{"compound": "Sr₂Ca₂Si₃GeN₄", "space_group": "Pm", "method": "PBEsol", "density [g/cm³]": 4.055, "average nearest-neighbor distance [Å]": 1.997, "cell parameter a [Å]": 7.176, "lattice constant b [Å]": 3.648, "c-axis lattice parameter [Å]": 7.327, "conventional-cell β [deg]": 90.09}
{"compound": "Sc5SnBi4", "space_group": "I4/m", "method": "vdW-DF3-opt2", "average DOS within approximately ±0.2 eV of the Fermi level [states/eV per atom]": 0.325}
{"compound": "Ca₂Pd₉Bi", "space_group": "P4/mmm", "system": "neutral Pd vacancy (site 3 of 4), 24-atom cell", "method": "HISS", "average DOS within approximately ±0.4 eV of the Fermi level [states/eV per atom]": 0.246}
{"compound": "InSn₂Te₃(11-20)", "space_group": "P-3m1", "system": "8.8 Å film", "method": "PBEsol", "remark": "doubtful", "average DOS within approximately ±0.2 eV of the Fermi level [states/eV per atom]": 0.222}
{"compound": "AsS₂", "space_group": "P2₁", "system": "Ga substitutional on S (site 3 of 8), 1 in 16", "method": "HSE06", "theoretical largest eigenvalue gap in the neighborhood of the Fermi level [eV]": 0.815, "theoretical E_gap (HOMO-LUMO) [eV]": 0.692, "total magnetic moment per cell [μ_B]": 1, "largest atomic spin magnetic moment [μ_B]": 0.103}
{"compound": "YScInAl(110)", "space_group": "F-43m", "system": "12.5 Å film", "method": "HSE06", "work function φ [eV]": 3.70}
{"compound": "MnRu3In4Sn4", "space_group": "P4", "method": "PBEsol", "V/N [Å3/atom]": 19.7}
{"compound": "Ti₄NbAl₁₁", "space_group": "P4mm", "system": "Hf substitutional on Nb, 1 in 4", "method": "MS1", "remark": "doubtful: it includes the strain energy of another functional's geometry", "substitution energy E_sub [eV]": 0.19}
{"compound": "RhAl₈", "space_group": "I4/mmm", "method": "r2SCAN", "average DOS within approximately ±0.2 eV of the Fermi level [states/eV per atom]": 0.452}
{"compound": "Fe₂AlSi", "space_group": "P4/mmm", "system": "Cu substitutional on Fe, 1 in 16", "method": "HSE06", "remark": "doubtful: it includes the strain energy of another functional's geometry", "substitution energy E_sub [eV]": -1.08}
{"compound": "VIr3", "space_group": "P63/mmc", "system": "(0001) surface, 8.6 Å film", "method": "PET-OMat-S (machine-learned potential)", "E_surf [J/m²]": 2.43}
{"compound": "1T''-NbTe₂", "system": "Au substitutional on Nb (site 2 of 2), 1 in 9", "method": "r²SCAN+D3(BJ)-ATM", "average DOS within approximately ±0.4 eV of the Fermi level [states/eV per atom]": 0.492}